{"formula": "a-InGaZnO₄ at a low density of 5.53 g/cm³", "case": "Ga atom (neighbours O at 1.83, 1.85 and 1.87 Å; H at 1.60 Å; nearest metal Zn at 2.89 Å; 1.6 Å from the defect) at an O vacancy holding one H (charge +1; as H on metal; the missing O was bonded to 1 In and 2 Ga; nearest metals Ga at 1.7 Å, In at 2.2 Å, Ga at 2.5 Å, Zn at 3.0 Å and Ga at 3.5 Å)", "xc": "r2SCAN", "remark": "such values missed their lab check; a learned potential made the glass", "⁷¹Ga quadrupole coupling C_Q (eQV_zz/h) [MHz]": 13.5, "electric-field-gradient (EFG) asymmetry η": 0.74}